DFT results

Crystal & Symmetry & Case & Method & Remark & Result \\
\hline
zinc-blende SiGe & F-43m & interstitial H next to interstitial H, an ordered alloy, in its lowest form at each charge & DD-r²SCAN & not checked against measurements & defect relaxation volume for q = 0 5.4 Å³; minimum dE_f/dε over defect orientations for biaxial tensile strain in the (001) plane, charge state 0 -42 meV/%; maximum dE_f/dε over defect orientations for biaxial tensile strain in the (001) plane, charge state 0 -36 meV/%; dE_f/dε for uniaxial stress ∥ [110] (ε > 0 in tension, q = 0, min. over orientations) -20 meV/%; rate of change of the formation energy with uniaxial-stress tensile strain along [110], q = 0, highest value over orientations -17 meV/% \\
theta-TaN & P-6m2 & Cl on N's site & r2SCAN meta-GGA & not checked against measurements & V_rel 8.7 Å³; rate of change of formation energy with (001) in-plane biaxial tensile strain -293 meV/%; dE_f/dε (uniaxial stress ∥ [100], tensile ε > 0) -104 meV/% \\
BN & F-43m & O on N's site next to a vacancy of B, in its lowest form at each charge & r2SCAN meta-GGA & not checked against measurements & relaxation volume in charge state -1 with the Fermi level at the valence band maximum 1.0 Å³; defect relaxation volume in charge state -1 at EF = E_CBM 0.5 Å³; (dE_f/dε_∥)_min over orientations, (001) biaxial strain, tension positive, q = -1, EF = E_VBM -74 meV/%; max. slope of formation energy vs. (001) biaxial tensile strain across orientational variants of the defect, q = -1, EF = VBM -23 meV/%; strain derivative of the defect formation energy for uniaxial stress along [110] (tensile strain positive), charge state -1, EF at the VBM, minimum over defect orientations -55 meV/%; maximum strain derivative of the defect formation energy over orientations, uniaxial tension along [110], charge state -1, Fermi level at the VBM 13 meV/% \\
wurtzite gallium mononitride & - & Hf_Ga defect, in its lowest form at each charge & DD-r²SCAN & not checked against measurements & relaxation volume in charge state +1 with the Fermi level at the valence band maximum 7.3 Å³; defect relaxation volume in charge state +1 at EF = E_CBM 13.3 Å³; gradient of formation energy against tensile biaxial strain, (001) plane, charge +1, p-type limit (EF at VBM) -208 meV/%; formation energy change per unit tensile strain under [100] uniaxial stress, q = +1, EF at the valence band maximum -70 meV/% \\
ferroelectric orthorhombic hafnium(IV) oxide & - & F_O–H_i center, in its lowest form at each charge & DD-r²SCAN & not checked against measurements & relaxation volume in charge state -2 with the Fermi level at the valence band maximum 7.1 Å³; defect relaxation volume in charge state -2 at EF = E_CBM 3.4 Å³; gradient of formation energy against tensile biaxial strain, (001) plane, charge -2, p-type limit (EF at VBM) -48 meV/%; formation energy change per unit tensile strain under [100] uniaxial stress, q = -2, EF at the valence band maximum 35 meV/% \\
β-trisilicon tetranitride & - & Pt_i defect, in its lowest form at each charge & r2SCAN meta-GGA & not checked against measurements & defect relaxation volume for q = 0 3.7 Å³; slope of the defect formation energy versus biaxial strain in the (001) plane (tensile positive) for charge state 0 -61 meV/%; dE_f/dε (uniaxial stress ∥ [100], tensile ε > 0, q = 0) -18 meV/% \\
Al2Lu & Fd-3m, No. 227 & Cl_Lu defect & r2SCAN meta-GGA & - & relaxation volume in a 192-site supercell 4.5 Å³; distance from the point-defect atom to the closest lutetium atom 3.02 Å; Bader charge of the Cl defect atom -0.87 e \\
RuAl & Pm-3m & S trapped at a vacancy of Ru, S next to 7 Ru and 4 Al, one Al atom moved from its own site to a site of Ru & r2SCAN meta-GGA & rough, from a coarse k-mesh & V_rel 1.5 Å³ \\